Calculated properties

Q: What does r2SCAN ΔSCF on r2SCAN+rVV10 geometries give for a surface Hf atom (bonded to 6 O, and to F of the adsorbate; 1.3 Å below the adsorbate-free surface's top heavy atom; one of 2 alike) beside intact adsorbed BF3 on bare monoclinic HfO2(-111) (coverage 0.76 per nm²) (remark: its lab check passed, but had no case like this; its calibration, in a metal, may not carry over; less sure for a transition metal in a compound)?
A: The Hf 4f7/2 binding energy (referenced to the vacuum level of the adsorbate-free surface, calibrated to one measured line) is 21.81 eV.

Q: What does r2SCAN on r2SCAN+rVV10 geometries give for a surface Si atom (bonded to 2 Si, and to C of the adsorbate; 0.3 Å above the adsorbate-free surface's top heavy atom) beside intact adsorbed pyridine on Si(111)-2×2 with adatoms plus rest atoms, clean (coverage = 0.65/nm2) (remark: the real surface's full reconstruction is left out)?
A: The ground-state QTAIM charge of Si is 0.63 e and the final-state Bader charge of Si, including the core-hole charge is -0.42 e.

Q: What does LAK on r2SCAN geometries give for a Ga atom (neighbours O at 1.83, 1.84, 1.84 and 1.92 Å; nearest metal Ga at 2.81 Å; 3.63 Å from the defect) at interstitial H (charge +1; as a hydroxyl; nearest metals Ga at 2.3 Å, Ga at 2.4 Å, Ga at 2.7 Å, Ga at 2.9 Å and Ga at 3.0 Å) in amorphous Ga-Zn oxide (Ga:Zn = 5:1) (remark: such values missed their lab check; a learned potential made the glass)?
A: The ⁷¹Ga QCC (C_Q) is 21.6 MHz and the EFG tensor asymmetry is 0.10.

Task: estimate the DFT (r2SCAN) result for a Ti-for-Ni substitution (Ti_Ni) in Ni₂Si (space group Pnma, orthorhombic) (lowest of the nonequivalent sites, elemental-reference or zero-vacancy-energy bounds for the rich limits, equilibrium with other compounds disregarded) (remark: not checked against measurements).
Answer: Ti impurity formation energy in the Ni-rich limit, referenced to bulk Ti 0.25 eV and Ti impurity formation energy in the Si-rich limit, referenced to bulk Ti -0.54 eV

Q: What does rev-vdW-DF2 give for the reaction Ru(acac)3* → Ru(acac)2* + acac* on Ru(10-15) precovered with 8.9 H per nm² (1.69 nm² cell, acac: acetylacetonate)?
A: The ruthenium-oxygen distance in the activated complex (bond being broken) is 2.81 Å, the absolute value of the transition-state imaginary frequency, frozen slab is 83 cm-1, the net Bader charge of the adsorbate at the transition state is -1.47 e and the E_ZPE(TS) − E_ZPE(IS) is -0.04 eV.

Q: What does DFT (r2SCAN) give for an O atom (bonded to 4 In; 2.89 Å from the defect) at interstitial H (charge -1; as H on metal; nearest metals In at 1.9 Å, In at 1.9 Å, In at 2.5 Å, In at 3.1 Å and In at 3.4 Å) in amorphous indium zinc oxide with an atomic In:Zn ratio of 2:1 (remark: such values missed their lab check; a learned potential made the glass; the structure isn't a minimum in HSE06; usually not the lowest form at this charge; includes a lasting rearrangement of the glass)?
A: The ¹⁷O QCC (C_Q) is -2.07 MHz and the EFG tensor asymmetry is 0.32.

Task: estimate the transition-state theory on HSE06-D3(BJ)//r2SCAN+rVV10 result for the reaction CH3* + H* → CH4(g) (recombinative desorption) at two top atoms that face each other across a trough (Ge-CH3 and Sn-H) on otherwise H-passivated Ge(110) surface (in-plane supercell area 1.36 nm²) (remark: r2SCAN+rVV10 missed its lab check on barriers).
Answer: log10(k/s⁻¹) from the start of the reaction path at 300 °C -6.2, log10(k/s⁻¹) from the start of the reaction path at 400 °C -3.4 and log10(k/s⁻¹) from the start of the reaction path at 500 °C -1.2

Task: estimate the RPBE//r2SCAN+rVV10 result for the reaction SbH2* → SbH* + H* (decomposition of an adsorbed fragment; the group's H moves to a surface Ge atom that is bonded to its site, and its Sb atom bonds to a surface Ge atom that is bonded to its site) at neighbouring atoms of two dimers in one row (Ge-SbH2 and Ge-H) on otherwise clean Ge(001)-2×1 (2.56 nm² cell) (remark: not checked against measurements; a state with two lone dangling bonds may have a lower, spin-polarized form).
Answer: net energy change on reaction, ΔE -0.17 eV

Q: What does binary-encounter-Bethe (BEB) theory on G0W0 levels//ωB97X-D3(BJ) give for gaseous LaCl2Br (name: bromodichlorolanthanum) (remark: not checked against measurements)?
A: The electron-impact TICS at 100 eV is 15.8 Å², the electron-impact TICS at 200 eV is 11.9 Å², the electron-impact TICS at 500 eV is 6.71 Å² and the electron-impact TICS at 1000 eV is 3.99 Å².

Q: What does r2SCAN-D4//ωB97X-D3(BJ) give for the pre-reaction complex of the gas-phase oxidative addition Mo(C₆H₆)(CO)₂ + Si₂H₆ → Mo(C₆H₆)(SiH₃)₂(CO)₂ (spin singlet) (remark: not checked against measurements)?
A: The enthalpy relative to the separated reactants at 298 K is -138.8 kJ/mol.

Q: What does one-shot HSE06 on r2SCAN+rVV10 orbitals and geometries give for an unsupported 8-cation-layer Hf₀.₅Zr₀.₅O₂ (011) slab cleaved from the centrosymmetric orthorhombic Pbcn phase (indexed using lattice parameters 4.9, 5.7 and 5.2 Å, alternating planes of hafnium and zirconium, uptake of 3 H₂O per 38 Å² cell on each face) (remark: not checked against measurements)?
A: The E_rel w.r.t. monoclinic P21/c bulk and H₂O(g) at 0 K is 67.5 meV per cation and the bulk energy of the parent phase with respect to monoclinic P21/c bulk is 82.2 meV per cation.

Task: estimate the DFT (r2SCAN) result for Ge_Ga at the Ga core of the 90° Shockley partial dislocation in GaAs (space group F4̄3m, cubic) (Burgers vector 1/6⟨112⟩, line along ⟨110⟩, glide plane (111), core structure: glide set, with the double-period reconstruction, one defect per 16.0 Å of line) (remark: this method missed its lab check in Si; includes the potential of a charged line, which depends on the cell).
Answer: defect–dislocation interaction energy at defect charge q = +1, with attraction counted as positive 0.83 eV

Q: What does hybrid DFT (HSE06) give for interstitial F in BiSbTe3 (space group P2/m) (an ordered alloy) (remark: an unsure finite-size correction; a lower state may be missing; spin-orbit coupling matters here, and is left out; this method missed its lab check)?
A: The (-1/+1) defect level above the top of the valence band is 0.12 eV and the (-1/+1) defect level below the bottom of the conduction band is 0.52 eV.

Q: What does one-shot HSE06 on r2SCAN+rVV10 orbitals and geometries give for the 4-cation-layer brookite TiO₂(210) slab in vacuum (Miller indices referred to a 9.2 × 5.4 × 5.1 Å cell, 7 H₂O adsorbed per 73 Å² surface cell on each side) (remark: not checked against measurements; some molecules are loosely bound and turn easily; sensitive to the arrangement of H; the k-mesh can miss a band edge)?
A: The ionisation energy (mean of both faces) is 7.50 eV.

Task: estimate the harmonic transition-state theory on r2SCAN+rVV10//rev-vdW-DF2 result for the AlH(CH₃)₂* → AlH(CH₃)* + CH₃* step on a mixed Al/Ni-terminated NiAl(110) slab carrying 1.2 co-adsorbed iPr-amd per nm² (1.64 nm² cell, iPr-amd: N,N'-diisopropylacetamidinate) (remark: the same calculation in rev-vdW-DF2 missed its lab check on clean surfaces' barriers).
Answer: 200 °C forward rate constant, log10(k/s⁻¹) 8.0, 300 °C forward rate constant, log10(k/s⁻¹) 8.7, 400 °C forward rate constant, log10(k/s⁻¹) 9.2, log10 of the reverse reaction rate per site in s⁻¹ at unit coverages and 300 °C 9.9 and log10 of the probability of reaction per impinging gas molecule at 300 °C, provided the layer does not block it 0.0

Task: estimate the PBEsol ΔSCF on r2SCAN+rVV10 geometries result for an I atom (in H2ISi; bonded to Si, and to In of the surface) of reacted SiH2I2 (split into H2ISi (on In and P) and I (on In)) on clean InP(110) (coverage = 0.68/nm2) (remark: its lab check passed, but had no case like this; other products may be lower).
Answer: I 3d5/2 binding energy (referenced to the vacuum level of the adsorbate-free surface, calibrated to one measured line) 625.44 eV

Q: What does PW6B95-D3(BJ)//ωB97X-D3(BJ) give for the gas-phase protolysis MoF5 + (CH3)3CNH2 → Mo((CH3)3CNH)F4 + HF (remark: the same calculation in ωB97M-V missed its lab check on transition metals' reaction enthalpies)?
A: The molar reaction enthalpy ΔrH at T = 298 K is -49.0 kJ/mol.

Q: What does binary-encounter-Bethe (BEB) theory on G0W0 levels//ωB97X-D3(BJ) give for gaseous Ni(OH)(acac) (name: (acetylacetonato)(hydroxo)nickel) (remark: not checked against measurements)?
A: The electron collisional ionisation rate coefficient in a Maxwellian plasma with kT_e = 2 eV is 4.2e-16 m³/s, the electron collisional ionisation rate coefficient in a Maxwellian plasma with kT_e = 3 eV is 3.4e-15 m³/s, the electron collisional ionisation rate coefficient in a Maxwellian plasma with kT_e = 5 eV is 2.3e-14 m³/s and the electron collisional ionisation rate coefficient in a Maxwellian plasma with kT_e = 10 eV is 1.2e-13 m³/s.

Task: estimate the ωB97M(2) with measured sublimation enthalpies and rev-vdW-DF2's formation energy of the solid result for the reaction Co(acac)3(g) + 4 SiH3Cl(g) → CoSi2(s) + 3 CH3CCH(g) + 2 SiCl2(g) + 6 CO(g) + 21/2 H2(g) (acac: acetylacetonate) (remark: the same calculation in ωB97M-V missed its lab check).
Answer: ΔHr at 298 K 12.90 eV

Task: estimate the r2SCAN on HSE06 geometries result for a vanadium-for-Zr substitution in m-ZrO₂ (-1 charge state, S = 1, near-C1 symmetry).
Answer: total spin-up minus spin-down population of the O atoms 0.09 electrons, total spin-up minus spin-down population of the V atoms 1.87 electrons and total spin-up minus spin-down population of the Zr atoms 0.04 electrons

Q: What does PBEsol on r2SCAN geometries give for Hf diffusion by exchange with a vacancy in NbB₂ (space group P6/mmm, hexagonal) (on the Nb sublattice, in a pair with one Nb vacancy) (remark: not checked against measurements; activation energies built on it missed their lab check)?
A: The in-plane migration barrier, (001) plane is 6.48 eV, the upper-bound activation energy for migration in three dimensions is 9.63 eV and the highest saddle-point energy for solute jumps, relative to the most stable solute–vacancy pair is 6.48 eV.

Task: estimate the TASK on r2SCAN geometries result for hexagonal ZnO (P63mc) in which Cd substitutes for 1.39% of the Zn (dopant concentration 5.9×10²⁰ cm⁻³) (periodic dopants in charge state q = 0, undoped lattice parameters from r2SCAN, w/o SOC) (remark: not checked against measurements).
Answer: number of mobile carriers per dopant in the bands of the host 0.00

Task: estimate the PBE0-D3(BJ) on r2SCAN+rVV10 geometries result for the reaction Sn-O + H2 → Sn-H + H-O of one molecule with one Sn-O bond in non-crystalline ZnSnO₃ (single 1.96 Å bond chosen for low ETS, 5 O around the attacked Sn, 2 Zn and 1 Sn around the leaving O, whose other bonds make 104° and 124° with this one) (remark: barely checked against measurements; a learned potential made the glass; probably about 0.2 eV too low, to judge by coupled cluster on molecules; the search is unsure in glasses with a metal; reducing the cations instead may be far more favourable; the attacked bond doesn't fully break; the energy may include a settling of the glass; a higher saddle may lie on the way).
Answer: ETS (vs. free gas + empty glass) 1.24 eV

Task: estimate the TASK on r2SCAN geometries result for GaP (F-43m) with S on 6.25% of the P sites (1.5×10²¹ cm⁻³) (periodic array of neutral dopants, at the undoped r2SCAN lattice, no spin-orbit coupling) (remark: not checked against measurements).
Answer: rigid-band Fermi level above the CBM of the pristine host at the same electron density 0.314 eV and rigid-band density of states at the Fermi level of the undoped host at the same electron concentration 9.7e+21 per eV per cm³

Task: estimate the binary-encounter-Bethe (BEB) theory on G0W0 levels//ωB97X-D3(BJ) result for gaseous AsCl2(SMe) (name: dichloro(methanethiolato)arsine) (remark: not checked against measurements).
Answer: electron collisional ionisation rate coefficient in a Maxwellian plasma with kT_e = 2 eV 4.9e-16 m³/s, electron collisional ionisation rate coefficient in a Maxwellian plasma with kT_e = 3 eV 4.1e-15 m³/s, electron collisional ionisation rate coefficient in a Maxwellian plasma with kT_e = 5 eV 2.7e-14 m³/s and electron collisional ionisation rate coefficient in a Maxwellian plasma with kT_e = 10 eV 1.3e-13 m³/s

Q: What does DFT (r2SCAN) give for a Si dangling bond (backed by two C and one N) with an added O near the nitrided SiO₂/4H-SiC(112̄0) interface (0.7 Å into the 4H-SiC from interface 2) (remark: one site in one model; the site was built around H, so may be tight; a lower structure may be missing; not checked against measurements)?
A: The Eb(O) at constant q = 0 (vs. free O atom, Eb > 0 means bound) is 5.01 eV, the Eb(O) at constant q = -1 (vs. free O atom, Eb > 0 means bound) is 7.05 eV, the E_bind relative to an isolated O atom (Fermi energy at the 4H-SiC VBM, positive for exothermic binding) is 4.08 eV, the oxygen binding energy referenced to the isolated atom (Fermi energy at the center of the 4H-SiC bandgap, positive if favorable) is 5.98 eV and the Eb vs. free O atom (EF = Ec of 4H-SiC, > 0 if bound) is 7.05 eV.

Q: What does PBEsol on HSE06 geometries give for a Ca-for-Y substitution (Ca_Y) in bixbyite Y₂O₃ (charge 0, spin 1/2, on the Y site with 6 O at a mean 2.28 Å, about C1 symmetry, nucleus: O with 4 Y at 2.22 to 2.37 Å, 2.99 Å from the atom with the most spin) (remark: a lower, rearranged state exists)?
A: The ¹⁷O A_iso is -4.46 MHz, the electron–nuclear dipolar coupling constant T for ¹⁷O (A∥ = A_iso + 2T) is -9.99 MHz, the e²qQ/h for ¹⁷O is 1.11 MHz and the integrated spin magnetization in the atom's Voronoi volume is 0.065 electrons.

Q: What does optB88-vdW//rev-vdW-DF2 give for the reaction Ni(CH2CHCH2)(Cp)* → Ni(CH2CHCH2)* + (Cp)* on Al-terminated Ni2Al3(10-11) (remark: this method puts whole depositions too far uphill)?
A: The reaction energy for separately adsorbed reactants and products is -2.90 eV.

Q: What does LAK on r2SCAN geometries give for the metal atom (of those within 4 Å) whose 1s level changes most at an O vacancy (charge +2) in a-InGaZnO₄ cooled at a rate of 3 × 10¹² K/s (remark: such values missed their lab check; a learned potential made the glass; some sites include a lasting rearrangement of the glass)?
A: The mean absolute ⁶⁷Zn NQCC (C_Q) across 12 sites where that atom is Zn is 37.3 MHz, the ⁶⁷Zn NMR quadrupolar coupling magnitude abs(C_Q), lowest of 12 Zn sites is 20.0 MHz, the ⁶⁷Zn C_Q magnitude (max of 12 Zn sites) is 55.7 MHz, the spread (1 s.d.) in the absolute value of the nuclear quadrupole coupling constant C_Q of ⁶⁷Zn among 12 sites where the atom is zinc is 12.9 MHz and the mean abs(C_Q) of ⁶⁷Zn over 8 sites coordinated by 4 O is 29.7 MHz.

Task: estimate the LAK on r2SCAN geometries result for an O atom (bonded to 3 In and 1 Zn; 2.98 Å from the defect) at an O vacancy with one H 3.4 Å away (charge -1; as H on metal; the missing O was bonded to 2 In, 1 Ga and 1 Zn; the metals nearest to the vacant site are In at 1.9 Å, In at 1.9 Å, In at 2.5 Å, Zn at 2.5 Å and Ga at 3.3 Å) in non-crystalline In–Ga–Zn oxide with [In]:[Ga]:[Zn] = 3:1:1 (remark: such values missed their lab check; a learned potential made the glass; metals trap two of the electrons, and in HSE06 such forms are almost never as stable as charge +1).
Answer: ¹⁷O QCC (C_Q) 2.21 MHz

Q: What does hybrid DFT (HSE06) give for Fe on Ga's site with added H near the interface of Al2O3 on GaN(0001) (3.4 Å into the GaN from interface 1, the Ga face, (0001), of GaN against Al2O3) (remark: one site in one model; this method missed its lab check)?
A: The isotropic hyperfine coupling constant A_iso of the 57Fe nucleus with the most spin density, charge state 0 is -24.4 MHz.

Task: estimate the hybrid DFT (HSE06) result for a Mn-for-Ga substitution neighboring a N self-interstitial (Mn_Ga–Nᵢ) in hexagonal GaN (charge 0, spin 5/2, about C1 symmetry, nucleus: Ga with 4 N at 1.92 to 1.96 Å, 3.13 Å from the atom with the most spin) (remark: a state with opposed spins is lower; not HSE06's ground state; the isotropic part lacks core polarization).
Answer: ⁶⁹Ga isotropic hyperfine coupling 10.6 MHz and axial hyperfine coupling constant b of ⁶⁹Ga (with A∥ = a + 2b) 0.76 MHz